First-principles data

According to optB88-vdW on rev-vdW-DF2 geometries, an ordered monolayer of the amine C6H7N (R-NH2 → RNH2*, R = phenyl) on bare tetragonal SrTiO3(001), SrO-ended (remark: not checked against measurements; a small difference, which magnifies errors; at one density or more, protons moved, so the layer isn't quite the equation's product) has a grafting energy per additional molecule between grafting densities of 2.20 and 3.30 nm⁻² (negative = favourable) of -1.1 eV and a grafting energy per additional molecule between grafting densities of 3.30 and 4.95 nm⁻² (negative = favourable) of -1.1 eV.
According to BEEF-vdW on rev-vdW-DF2 geometries, an ordered monolayer of the phosphonic acid C8H19O3P (R-PO(OH)2 → RPO3* + H2, R = octyl) on pristine Ag(111) (remark: not checked against measurements; a small difference, which magnifies errors) has a grafting energy per additional molecule between grafting densities of 3.47 and 3.97 nm⁻² (negative = favourable) of 3.0 eV and a grafting energy per additional molecule between grafting densities of 3.97 and 4.63 nm⁻² (negative = favourable) of 1.7 eV.
According to r²SCAN+rVV10 on rev-vdW-DF2 geometries, an ordered monolayer of the carboxylic acid C7HF5O2 (R-COOH → RCOO* + ½ H2, R = pentafluorophenyl) on bare RuAl(110) (remark: not checked against measurements; r2SCAN+rVV10's magnetism here may be an artefact; a small difference, which magnifies errors) has a grafting energy per additional molecule between grafting densities of 2.66 and 3.19 nm⁻² (negative = favourable) of -2.3 eV and a grafting energy per additional molecule between grafting densities of 3.19 and 3.99 nm⁻² (negative = favourable) of -2.3 eV.
At the r²SCAN+rVV10 on rev-vdW-DF2 geometries level, an ordered monolayer of the phosphonic acid C11H26NO3P (R-PO(OH)2 → RPO3H* + ½ H2, R = 11-aminoundecyl) on pristine Cu(100) (remark: not checked against measurements; a small difference, which magnifies errors; at one density or more, a proton has passed between the heads, so the equation gives their average form) shows a grafting energy per additional molecule between grafting densities of 4.51 and 5.26 nm⁻² (negative = favourable) of -2.8 eV.
According to optB88-vdW on rev-vdW-DF2 geometries, an ordered monolayer of the phosphonic acid C7H9O3P (R-PO(OH)2 → RPO3H* + H*, R = benzyl, H* on a surface anion) on bare TiO$_2$(110) in the rutile structure (remark: not checked against measurements; sensitive to the slab's thickness; a small difference, which magnifies errors; at one density or more, not every molecule is bonded to the surface; at one density or more, protons moved, so the layer isn't quite the equation's product) has a grafting energy per additional molecule between grafting densities of 3.49 and 5.23 nm⁻² (negative = favourable) of -1.2 eV.
According to r²SCAN+rVV10 on rev-vdW-DF2 geometries, an ordered monolayer of the carboxylic acid C7H5F9O2 (R-COOH → RCOO* + H*, R = 1H,1H,2H,2H-perfluorohexyl, H* on a surface anion) on bare SnO$_2$(110) in the rutile structure (remark: not checked against measurements; sensitive to the slab's thickness; a small difference, which magnifies errors) has a grafting energy per additional molecule between grafting densities of 1.86 and 2.33 nm⁻² (negative = favourable) of -3.2 eV and a grafting energy per additional molecule between grafting densities of 2.33 and 3.11 nm⁻² (negative = favourable) of -2.2 eV.
According to optB88-vdW on rev-vdW-DF2 geometries, an ordered monolayer of the phosphonic acid C18H39O3P (R-PO(OH)2 → RPO3H* + ½ H2, R = octadecyl) on clean ZrN(100) surface (remark: not checked against measurements; a small difference, which magnifies errors) has a grafting energy per additional molecule between grafting densities of 3.18 and 3.82 nm⁻² (negative = favourable) of -6.9 eV and a grafting energy per additional molecule between grafting densities of 3.82 and 4.77 nm⁻² (negative = favourable) of -5.8 eV.
At the optB88-vdW on rev-vdW-DF2 geometries level, an ordered monolayer of the sulfonic acid C8H18O3S (R-SO3H → RSO3* + ½ H2, R = octyl) on pristine Ni(111) (remark: not checked against measurements; a small difference, which magnifies errors) shows a grafting energy per additional molecule between grafting densities of 3.21 and 3.85 nm⁻² (negative = favourable) of -1.8 eV and a grafting energy per additional molecule between grafting densities of 3.85 and 4.81 nm⁻² (negative = favourable) of -2.4 eV.
According to r²SCAN+rVV10 on rev-vdW-DF2 geometries, an ordered monolayer of the phosphonic acid C11H25O4P (R-PO(OH)2 → RPO3H* + ½ H2, R = 11-hydroxyundecyl) on pristine Rh(111) (remark: not checked against measurements; a small difference, which magnifies errors) has a grafting energy per additional molecule between grafting densities of 3.22 and 4.02 nm⁻² (negative = favourable) of -3.1 eV and a grafting energy per additional molecule between grafting densities of 4.02 and 4.60 nm⁻² (negative = favourable) of -2.4 eV.
According to optB88-vdW on rev-vdW-DF2 geometries, an ordered monolayer of the amine C10H6F17N (R-NH2 → RNH2*, R = 1H,1H,2H,2H-perfluorodecyl) on adsorbate-free hexagonal-phase La$_2$O$_3$(0001) (remark: not checked against measurements; a small difference, which magnifies errors) has a grafting energy per additional molecule between grafting densities of 2.49 and 2.99 nm⁻² (negative = favourable) of -2.6 eV and a grafting energy per additional molecule between grafting densities of 2.99 and 3.74 nm⁻² (negative = favourable) of -1.8 eV.
According to optB88-vdW on rev-vdW-DF2 geometries, an ordered monolayer of the phosphonic acid C10H6F17O3P (R-PO(OH)2 → RPO3* + H2, R = 1H,1H,2H,2H-perfluorodecyl) on clean NiAl(110) surface (remark: not checked against measurements; a small difference, which magnifies errors) has a grafting energy per additional molecule between grafting densities of 2.47 and 2.89 nm⁻² (negative = favourable) of -4.4 eV and a grafting energy per additional molecule between grafting densities of 2.89 and 3.46 nm⁻² (negative = favourable) of -3.7 eV.
According to optB88-vdW on rev-vdW-DF2 geometries, an ordered monolayer of the carboxylic acid C7H6O2 (R-COOH → RCOO* + ½ H2, R = phenyl) on bare θ-TaN(0001), ending in Ta (remark: not checked against measurements; the uncoated surface has a lower, rebuilt form; a small difference, which magnifies errors; at one density or more, a carboxylate has bent over, and binds through its carbon too; at one density or more, a packing with broken molecules is lower, so the layer may not last; at one density or more, a ring has leant over, and binds through its carbons) has a grafting energy per additional molecule between grafting densities of 3.84 and 4.48 nm⁻² (negative = favourable) of -2.7 eV.
According to BEEF-vdW on rev-vdW-DF2 geometries, an ordered monolayer of the thiol C11H24S (R-SH → RS* + H*, R = undecyl, H* on a surface anion) on bare AlN(10-10) (remark: not checked against measurements; a small difference, which magnifies errors) has a grafting energy per additional molecule between grafting densities of 2.59 and 3.24 nm⁻² (negative = favourable) of -4.3 eV and a grafting energy per additional molecule between grafting densities of 3.24 and 4.32 nm⁻² (negative = favourable) of -2.7 eV.
According to rev-vdW-DF2, an ordered monolayer of the thiol C6H5F9S (R-SH → RS* + ½ H2, R = 1H,1H,2H,2H-perfluorohexyl) on pristine Au(111) (remark: not checked against measurements; without the metal adatoms that real thiolates bind; without the herringbone reconstruction; a small difference, which magnifies errors) has a grafting energy per additional molecule between grafting densities of 2.29 and 2.75 nm⁻² (negative = favourable) of -0.7 eV and a grafting energy per additional molecule between grafting densities of 2.75 and 3.43 nm⁻² (negative = favourable) of -1.1 eV.
At the rev-vdW-DF2 level, an ordered monolayer of the phosphonic acid C7H9O3P (R-PO(OH)2 → RPO3H* + ½ H2, R = benzyl) on pristine Al(111) (remark: not checked against measurements; a thicker slab binds a little more weakly; a small difference, which magnifies errors) shows a grafting energy per additional molecule between grafting densities of 3.63 and 4.15 nm⁻² (negative = favourable) of -2.3 eV and a grafting energy per additional molecule between grafting densities of 4.15 and 4.84 nm⁻² (negative = favourable) of -1.8 eV.
According to rev-vdW-DF2, an ordered monolayer of the amine C6H7N (R-NH2 → RNH2*, R = phenyl) on pristine Mo(110) (remark: not checked against measurements; a small difference, which magnifies errors; at one density or more, a ring has leant over, and binds through its carbons) has a grafting energy per additional molecule between grafting densities of 3.58 and 4.09 nm⁻² (negative = favourable) of 0.3 eV.
According to BEEF-vdW on rev-vdW-DF2 geometries, an ordered monolayer of the carboxylic acid C9H18O2 (R-COOH → RCOO* + H*, R = octyl, H* on a surface anion) on clean RuO$_2$(110) surface (remark: not checked against measurements; r2SCAN+rVV10's magnetism here may be an artefact; a small difference, which magnifies errors; at one density or more, without spin, though the layer may be magnetic) has a grafting energy per additional molecule between grafting densities of 2.55 and 3.40 nm⁻² (negative = favourable) of -1.5 eV.
At the BEEF-vdW on rev-vdW-DF2 geometries level, an ordered monolayer of the alkene C14H28 (C-H* + R-CH=CH2 → C-CH2CH2R*, R = dodecyl) on H-terminated diamond(111), with one H on each top C atom (remark: not checked against measurements; a small difference, which magnifies errors) shows a grafting energy per additional molecule between grafting densities of 3.65 and 4.56 nm⁻² (negative = favourable) of -0.8 eV and a grafting energy per additional molecule between grafting densities of 4.56 and 5.21 nm⁻² (negative = favourable) of -0.8 eV.
At the optB88-vdW on rev-vdW-DF2 geometries level, an ordered monolayer of the aminosilane C16H37NSi (O-H* + R-SiMe2(NMe2) → O-SiMe2R* + HNMe2, R = dodecyl) on 4H-SiC(0001) with one OH on every top-layer Si atom (remark: not checked against measurements; on the hexagonally stacked one of this polytype's two terraces; a small difference, which magnifies errors; at one density or more, the reference surface relaxed to a lower form) shows a grafting energy per additional molecule between grafting densities of 2.44 and 3.05 nm⁻² (negative = favourable) of -1.2 eV.
According to rev-vdW-DF2, an ordered monolayer of the carboxylic acid C19H38O2 (R-COOH → RCOO* + ½ H2, R = octadecyl) on bare Nb(110) (remark: not checked against measurements; a small difference, which magnifies errors; at one density or more, a carboxylate has bent over, and binds through its carbon too) has a grafting energy per additional molecule between grafting densities of 3.72 and 4.34 nm⁻² (negative = favourable) of -3.5 eV and a grafting energy per additional molecule between grafting densities of 4.34 and 5.21 nm⁻² (negative = favourable) of -3.4 eV.
At the BEEF-vdW on rev-vdW-DF2 geometries level, an ordered monolayer of the thiol C6H6S (R-SH → RS* + ½ H2, R = phenyl) on pristine W(110) (remark: not checked against measurements; a small difference, which magnifies errors; at one density or more, a ring has leant over, and binds through its carbons) shows a grafting energy per additional molecule between grafting densities of 3.54 and 4.04 nm⁻² (negative = favourable) of -0.2 eV and a grafting energy per additional molecule between grafting densities of 4.04 and 4.72 nm⁻² (negative = favourable) of -3.7 eV.
According to BEEF-vdW on rev-vdW-DF2 geometries, an ordered monolayer of the phosphonic acid C12H11O3P (R-PO(OH)2 → RPO3H* + ½ H2, R = biphenyl-4-yl) on pristine Ru(0001) (remark: not checked against measurements; a small difference, which magnifies errors) has a grafting energy per additional molecule between grafting densities of 3.97 and 4.54 nm⁻² (negative = favourable) of 0.1 eV.
According to rev-vdW-DF2, an ordered monolayer of the phosphonic acid C7H9O3P (R-PO(OH)2 → RPO3H* + ½ H2, R = benzyl) on pristine Ir(111) (remark: not checked against measurements; a thicker slab probably binds a little more strongly; a small difference, which magnifies errors) has a grafting energy per additional molecule between grafting densities of 3.93 and 4.49 nm⁻² (negative = favourable) of -0.3 eV and a grafting energy per additional molecule between grafting densities of 4.49 and 5.24 nm⁻² (negative = favourable) of -0.2 eV.
At the optB88-vdW on rev-vdW-DF2 geometries level, an ordered monolayer of the thiol C18H38S (R-SH → RS* + H*, R = octadecyl, H* on a surface anion) on clean MgO(100) surface (remark: not checked against measurements; a small difference, which magnifies errors; at one density or more, protons moved, so the layer isn't quite the equation's product) shows a grafting energy per additional molecule between grafting densities of 3.25 and 3.79 nm⁻² (negative = favourable) of -2.6 eV and a grafting energy per additional molecule between grafting densities of 3.79 and 4.55 nm⁻² (negative = favourable) of -3.0 eV.